First-principles data

## polar Pca2₁ Hf0.5Zr0.5O2 containing Sc on 6.25% of cation sites together with compensating O-site vacancies on 1.56% of O sites, stress-free, one quasi-random Hf15Zr15Sc2O63 cell, single domain, axis 1 the long one and 3 along the polarization as counted from fluorite
HSE06 hybrid DFT results
remark: not checked against measurements
elastic constant C44: 87 GPa
elastic constant C55: 80 GPa
elastic constant C66: 117 GPa

## amorphous InGaZnO4 of low density (5.53 g/cm³), O atom (bonded to 1 In and 2 Ga at 1.85 to 2.20 Å), defect-free, quenched sample 3
r²SCAN with semicore states results
remark: such values missed their lab check; a learned potential made the glass
quadrupole coupling C_Q of ¹⁷O: 5.53 MHz

## gas-phase dissociative ionization e⁻ + SbHMe → SbMe⁺ + H + 2 e⁻
B2GP-PLYP-D3(BJ)//ωB97X-D3(BJ) results
remark: not checked against measurements
thermochemical threshold energy at 0 K: 10.44 eV

## the gas-phase dissociative electron attachment e⁻ + SF4 → SF3 + F⁻
CCSD(T)//ωB97X-D3(BJ) results
remark: not checked against measurements
thermochemical threshold energy at 0 K: 0.73 eV

## SiOCH, modeled as methylated amorphous SiO2 with 2.8 Si-CH3 and 1.4 OH per nm², (1-ethyl-1,4-cyclohexadiene)(ethylbenzene)ruthenium adsorbed on a full inhibitor layer of acetic acid (bound by AcOH + OH* → C2H3O2* + H2O; 0.7 per nm²), 1.45 nm² cell, gas at 10 Pa
transition-state theory on HSE06-D3(BJ)//r²SCAN+rVV10 results
remark: not checked against measurements; crowded by its periodic images; one patch of a glass that a learned potential made; the slab may have a lower form; with estimated vibrations
log10 of the equilibrium fractional coverage by the intact molecule, ignoring reactions (250 °C): -7.3

## isolated slab with 8 metal-atom layers built from bulk ferroelectric Pca21 HfO2 in the (011) orientation, polar axis c, with 1 × (Cl⁻ added on the positive face and H⁺ added on the negative face) per 37 Å² cell
one-shot HSE06 on r²SCAN+rVV10 orbitals and geometries results
remark: not checked against measurements; rough, as the bare film leaves this phase
energy change from the bare film (per pair of charges put on the faces, taking up HCl, negative if favorable): -1.288 eV

## gas-phase dissociative electron attachment e⁻ + ZrF4(OMe2) → ZrF4⁻ + Me2O
B2GP-PLYP-D3(BJ)//ωB97X-D3(BJ) results
remark: not checked against measurements
thermochemical threshold energy at 0 K: 0.38 eV

## C [Fd-3m, #227], Frank partial bounding an intrinsic stacking fault, Burgers vector 1/3⟨111⟩, line along ⟨110⟩, fault plane (111), core structure: 5/7 ring, with every atom fourfold, dipole array with cores 11 Å apart
HSE06 on r²SCAN geometries results
remark: this method missed its lab check
highest filled level above the bulk valence band (with a bulk gap of 5.29 eV): 0.14 eV
lowest empty level above the bulk valence band (with a bulk gap of 5.29 eV): 4.70 eV

## SiO2 on relaxed Si0.5Ge0.5(001), model's 39 Ge atoms bonded to two Ge and two Si in the Si0.5Ge0.5 in a stack
PBEsol on HSE06 geometries results
remark: atoms' shifts narrowly missed their lab check; one small model of the interface; the alloy is an ordered stand-in
mean initial-state Ge 2p binding-energy shift (relative to the mean line inside the Si0.5Ge0.5): -0.01 eV
lowest initial-state Ge 2p binding-energy shift (relative to the mean line inside the Si0.5Ge0.5): -0.10 eV
highest initial-state Ge 2p binding-energy shift (relative to the mean line inside the Si0.5Ge0.5): 0.08 eV

## bare Ru(0001) surface, reaction RuO4 → RuO3* + O* at a full inhibitor layer of methanesulfonic acid (bound by MeSO3H → CH3SO3* + ½ H2; 5.7 per nm²), less one molecule per cell,, 1.57 nm² cell, gas at 10 Pa
transition-state theory on rev-vdW-DF2//r²SCAN+rVV10 results
remark: not checked against measurements; from a constrained structure, not a true saddle; its electronic state is in doubt; the inhibitors move aside, over an unknown barrier; the product can fall back, so it assumes a further step that takes 1 s; with estimated vibrations
log10 of the net rate per site in s⁻¹, ignoring competing reactions (150 °C): -0.8
log10 of the net rate per site in s⁻¹, ignoring competing reactions (250 °C): -0.6
log10 of the net rate per site in s⁻¹, ignoring competing reactions (350 °C): -0.4

## H/O/TiN(111) with a full O layer on the next-layer N sites and an H:O ratio of 1:3, H sitting on O, reaction Mo(cht)(CO)3 → Mo(cht)(CO)2* + CO (Mo(cht)(CO)3 = tricarbonyl(cycloheptatriene)molybdenum), 0.93 nm² cell, gas at 10 Pa
transition-state theory on optB88-vdW//r²SCAN+rVV10 results
remark: r2SCAN+rVV10 missed its lab check on sticking probabilities; a higher saddle may lie on the way
log10 of the net rate per site in s⁻¹, ignoring competing reactions (150 °C): -8.7
log10 of the net rate per site in s⁻¹, ignoring competing reactions (250 °C): -7.4
log10 of the net rate per site in s⁻¹, ignoring competing reactions (350 °C): -6.4
log10 of the net rate per site in s⁻¹, ignoring competing reactions (450 °C): -5.7

## the reaction CH3C(CH)NC* → CH3CCH* + CN* on Co/Si-terminated CoSi(100)
harmonic transition-state theory on RPBE//rev-vdW-DF2 results
log10 of the forward rate constant in s⁻¹ (200 °C): -0.4
log10 of the forward rate constant in s⁻¹ (300 °C): 1.9
log10 of the forward rate constant in s⁻¹ (400 °C): 3.5
log10 of the backward rate constant in s⁻¹ (300 °C, per site at unit coverages): 4.2

## the aqueous cleavage of the Ge-Si bond of Ge(SiH3)(OH)2-SiH3 (a cluster model of SiGe) by water (helped by H3PO4), 3 further explicit waters, etchant at 1 mol/L, direct path with no adduct
r²SCAN-D4/SMD//B3LYP-D4 results
remark: this method missed its lab check; the change with temperature is unreliable; a lower path may exist; ωB97M-V's barriers for Ge and SiGe are far above those from measured etch rates
log10 of the Eyring rate per bond in s⁻¹ (80 °C, 1 mol/L of etchant): -13.3
log10 of the Eyring rate per bond in s⁻¹ (160 °C, 1 mol/L of etchant): -10.5

## reaction Al(N(CH3)2)3I* → Al(N(CH3)2)2I* + N(CH3)2* on Al-terminated γ-TiAl(110)
rev-vdW-DF2 results
Al-N distance in the transition state (breaking bond): 2.90 Å
magnitude of the transition state's imaginary frequency (rigid slab): 65 cm-1
net Bader charge on the adsorbate in the transition state: -1.61 e
zero-point correction to the forward barrier: -0.07 eV

## ferroelectric o-phase (Pca21) Hf0.5Zr0.5O2 (111) layer between two grounded Ru (0001) contacts, 6 cation planes thick, ordered alloy, hcp Ru strained to fit the film, abrupt single-domain model, polarization counted from cubic fluorite, polarized from bottom to top, with one O vacancy just above cation plane 1 from the bottom (by its place in the cubic fluorite), on a site that is threefold in the bulk, one per 45 Å², neutral cell
PBEsol with a finer k-mesh on r²SCAN+rVV10 geometries results
remark: not checked against measurements
vacancy formation energy (relative to O2 at 0 K, uncorrected): 5.02 eV

## ionizing electron–CoH(CO)4 collision producing CoH(CO)3 + CO⁺ + 2e in the gas phase
PBE0-D3(BJ)//ωB97X-D3(BJ) results
remark: not checked against measurements
thermochemical threshold energy at 0 K: 15.52 eV